Ag<sub>3</sub>As [P6<sub>3</sub>cm], +4.5% biaxial strain in the (0001) plane, other dimensions held
functional: GGA-PBEsol
electronic DOS in a window of about ±0.4 eV centered on the Fermi energy: 0.240 states/eV per atom
strain energy: 40.74 meV per atom
mean in-plane normal stress in the tension-positive convention: 7.154 GPa

W3Mo5N8 [P-3m1], -2% biaxial strain in the (0001) plane
functional: r²SCAN
electronic DOS in a window of about ±0.4 eV centered on the Fermi energy: 0.346 states/eV per atom
mean in-plane normal stress in the tension-positive convention: -16.89 GPa

Pt3LiPd [P21/m]
functional: SCAN
electronic DOS in a window of about ±0.4 eV centered on the Fermi energy: 0.770 states/eV per atom

WFe<sub>2</sub>B<sub>3</sub> [C2/m]
functional: DFT-LDA
electronic DOS in a window of about ±0.4 eV centered on the Fermi energy: 0.809 states/eV per atom
near-E<sub>F</sub> spin polarization: -22.03 %
highest spin magnetic moment among all atomic sites: 0.978 Bohr magnetons

NbPBr [P-6m2], -1.5% biaxial strain in the (0001) plane
functional: PBE+D3(BJ)
electronic DOS in a window of about ±0.4 eV centered on the Fermi energy: 0.643 states/eV per atom
strain energy: 4.977 meV per atom
mean in-plane normal stress in the tension-positive convention: -2.673 GPa

MoMnCdAl<sub>9</sub> [P-6m2]
functional: GGA-PBEsol
electronic DOS in a window of about ±0.4 eV centered on the Fermi energy: 0.500 states/eV per atom
near-E<sub>F</sub> spin polarization: -13.28 %
highest spin magnetic moment among all atomic sites: 1.249 Bohr magnetons

ordered TaW<sub>0.5</sub>Mo<sub>0.5</sub>Si<sub>4</sub> [Cmm2], -3% biaxial strain in the (100) plane
functional: revPBE
electronic DOS in a window of about ±0.4 eV centered on the Fermi energy: 0.223 states/eV per atom

Pt<sub>7</sub>PdGeSi<sub>7</sub> [Pm]
functional: rSCAN
electronic DOS in a window of about ±0.4 eV centered on the Fermi energy: 0.257 states/eV per atom

Nb<sub>4</sub>CN<sub>3</sub> [Pmm2]
functional: GGA-PBE
electronic DOS in a window of about ±0.4 eV centered on the Fermi energy: 0.322 states/eV per atom

ordered W<sub>0.5</sub>Mo<sub>1.5</sub>N [C2/m], -2% biaxial strain in the (010) plane
functional: r²SCAN
electronic DOS in a window of about ±0.4 eV centered on the Fermi energy: 0.546 states/eV per atom
strain energy: 18.87 meV per atom
mean in-plane normal stress in the tension-positive convention: -12.40 GPa

Mo₃ReS₅Se₃ [Cm], +2.4% biaxial strain in the (100) plane, other dimensions held
functional: GFN1-xTB (tight binding)
electronic DOS in a window of about ±0.4 eV centered on the Fermi energy: 0.254 states/eV per atom

Ti<sub>3</sub>Mo<sub>3</sub>Co<sub>7</sub> [R3m]
functional: DFT-LDA
electronic DOS in a window of about ±0.4 eV centered on the Fermi energy: 1.384 states/eV per atom

HfV<sub>3</sub>O<sub>8</sub> [Cmmm]
functional: GGA-PBEsol
electronic DOS in a window of about ±0.4 eV centered on the Fermi energy: 0.411 states/eV per atom
near-E<sub>F</sub> spin polarization: 93.95 %
highest spin magnetic moment among all atomic sites: 1.040 Bohr magnetons

ordered Zr<sub>0.25</sub>Ti<sub>0.75</sub>Si [Cc], +1.5% biaxial strain in the (001) plane
functional: AM05
electronic DOS in a window of about ±0.4 eV centered on the Fermi energy: 0.424 states/eV per atom

ordered In<sub>0.5</sub>Al<sub>0.5</sub>Sb [Cm], +2% uniaxial strain along [010], other dimensions held
functional: DFT-LDA
electronic DOS in a window of about ±0.4 eV centered on the Fermi energy: 0.540 states/eV per atom

ZrPd<sub>4</sub>Te<sub>5</sub>Se<sub>5</sub> [P3m1]
functional: vdW-DF-cx
electronic DOS in a window of about ±0.4 eV centered on the Fermi energy: 0.453 states/eV per atom

NbMoSSe<sub>3</sub> [P3m1]
functional: GFN1-xTB (tight binding)
remark: doubtful: it relaxed to a cell whose proportions differ from the given one's by over 8%
electronic DOS in a window of about ±0.4 eV centered on the Fermi energy: 0.586 states/eV per atom

Ga3V3As8 [P-6]
functional: DFT-LDA
electronic DOS in a window of about ±0.4 eV centered on the Fermi energy: 0.526 states/eV per atom
highest spin magnetic moment among all atomic sites: 0.000 Bohr magnetons

W<sub>3</sub>NbS<sub>4</sub>Te<sub>4</sub> [Pm]
functional: GGA-PBE
electronic DOS in a window of about ±0.4 eV centered on the Fermi energy: 0.352 states/eV per atom

rutile WO2 [P42/mnm]
functional: GGA-PBEsol
remark: doubtful
electronic DOS in a window of about ±0.4 eV centered on the Fermi energy: 0.240 states/eV per atom

YNi<sub>2</sub>Al<sub>3</sub> [P6/mmm], -1.5% biaxial strain in the (11-20) plane
functional: GGA-PBEsol
remark: doubtful: the average over energy may be far from the value at the Fermi level itself, and can even change the other way
electronic DOS in a window of about ±0.4 eV centered on the Fermi energy: 0.480 states/eV per atom

Ni2CuSn [P3m1]
functional: GGA-PBEsol
electronic DOS in a window of about ±0.4 eV centered on the Fermi energy: 0.594 states/eV per atom

Ti<sub>7</sub>C<sub>3</sub>N<sub>4</sub> [I4mm]
functional: GGA-PBE
electronic DOS in a window of about ±0.4 eV centered on the Fermi energy: 0.314 states/eV per atom

ordered Ta<sub>0.25</sub>Nb<sub>0.75</sub>Se<sub>2</sub> [P2/m]
functional: DFT-LDA
electronic DOS in a window of about ±0.4 eV centered on the Fermi energy: 0.655 states/eV per atom

CsHfF<sub>3</sub> [Pm-3m]
functional: SCAN
electronic DOS in a window of about ±0.4 eV centered on the Fermi energy: 0.817 states/eV per atom

TaSiC<sub>2</sub> [P3m1]
functional: rSCAN
remark: doubtful
electronic DOS in a window of about ±0.4 eV centered on the Fermi energy: 0.169 states/eV per atom

ordered HfS<sub>1.2</sub>Se<sub>0.4</sub>Te<sub>0.4</sub> [Cm], +2% uniaxial strain along [100]
functional: PBE+D3(BJ)
remark: doubtful
electronic DOS in a window of about ±0.4 eV centered on the Fermi energy: 0.132 states/eV per atom

ordered Ta<sub>0.5</sub>Nb<sub>0.5</sub>N [P3m1]
functional: GGA-PBE
electronic DOS in a window of about ±0.4 eV centered on the Fermi energy: 0.438 states/eV per atom

ordered Sr<sub>0.5</sub>Ca<sub>0.5</sub>Pt<sub>3</sub>O<sub>4</sub> [Pm-3]
functional: GGA-PBE
electronic DOS in a window of about ±0.4 eV centered on the Fermi energy: 0.216 states/eV per atom

Mo<sub>6</sub>PtAl [P-4m2], +3% uniaxial strain along [100], other dimensions held
functional: GGA-PBEsol
electronic DOS in a window of about ±0.4 eV centered on the Fermi energy: 0.767 states/eV per atom
strain energy: 18.68 meV per atom
longitudinal stress in uniaxial tension (+) or compression (−): 12.96 GPa

ordered NbW<sub>0.5</sub>Mo<sub>0.5</sub>Se<sub>4</sub> [Pmm2]
functional: r²SCAN
electronic DOS in a window of about ±0.4 eV centered on the Fermi energy: 0.476 states/eV per atom

Li<sub>2</sub>Mn<sub>3</sub>GaO<sub>8</sub> [R-3m], +2.25% shear strain between [11-20] and [0001]
functional: GGA-PBEsol
electronic DOS in a window of about ±0.4 eV centered on the Fermi energy: 0.247 states/eV per atom
near-E<sub>F</sub> spin polarization: -95.45 %
highest spin magnetic moment among all atomic sites: 2.513 Bohr magnetons
strain energy: 0.932 meV per atom
shear stress σ<sub>s</sub>: 1.341 GPa